Calculated properties

## AlHCl₂ adsorbed on the Al-terminated Ni₂Al₃(101̄1) surface
detailed balance with unit sticking on RPBE//rev-vdW-DF2 results
remark: the same calculation in rev-vdW-DF2 missed its lab check on binding energies
log10 of the rate constant for desorption in s⁻¹ at 200 °C: -0.4
log10 of the rate constant for desorption in s⁻¹ at 300 °C: 2.6
log10 of the rate constant for desorption in s⁻¹ at 400 °C: 4.7

## AlHCl₂ on η2-CuAl(001) with mixed Al/Cu termination (cell axes ordered b < c < a)
detailed balance with unit sticking on r2SCAN+rVV10//rev-vdW-DF2 results
remark: the same calculation in rev-vdW-DF2 missed its lab check on binding energies
log10 of the rate constant for desorption in s⁻¹ at 200 °C: -6.0
log10 of the rate constant for desorption in s⁻¹ at 300 °C: -2.1
log10 of the rate constant for desorption in s⁻¹ at 400 °C: 0.7

## Al(N(CH3)2)2(EtCp) adsorbed on Al-terminated NiAl(100)
detailed balance with unit sticking on optB88-vdW//rev-vdW-DF2 results
remark: the same calculation in rev-vdW-DF2 missed its lab check on binding energies; an adsorbate's ring lies on the surface, and has nearly left its metal; some starts fell apart, so it may be short-lived
log10 of the rate constant for desorption in s⁻¹ at 200 °C: -23.5
log10 of the rate constant for desorption in s⁻¹ at 300 °C: -15.4
log10 of the rate constant for desorption in s⁻¹ at 400 °C: -9.7

## AlBrI2 adsorbed on Al-terminated D023-ZrAl3(110)
detailed balance with unit sticking on r2SCAN+rVV10//rev-vdW-DF2 results
remark: the same calculation in rev-vdW-DF2 missed its lab check on binding energies; some starts fell apart, so it may be short-lived
log10 of the rate constant for desorption in s⁻¹ at 200 °C: -10.1
log10 of the rate constant for desorption in s⁻¹ at 300 °C: -5.4
log10 of the rate constant for desorption in s⁻¹ at 400 °C: -2.1

## atomic F adsorbed on Al/Cu-terminated θ-CuAl2(101)
detailed balance with unit sticking on optB88-vdW//rev-vdW-DF2 results
remark: the same calculation in rev-vdW-DF2 missed its lab check on binding energies
log10 of the rate constant for desorption in s⁻¹ at 200 °C: -43.5
log10 of the rate constant for desorption in s⁻¹ at 300 °C: -33.4
log10 of the rate constant for desorption in s⁻¹ at 400 °C: -26.4

## CH₂CCHCCH/Ir(100)
detailed balance with unit sticking on r2SCAN+rVV10//rev-vdW-DF2 results
remark: the same calculation in rev-vdW-DF2 missed its lab check on binding energies
log10 of the rate constant for desorption in s⁻¹ at 200 °C: -47.2
log10 of the rate constant for desorption in s⁻¹ at 300 °C: -35.4
log10 of the rate constant for desorption in s⁻¹ at 400 °C: -27.1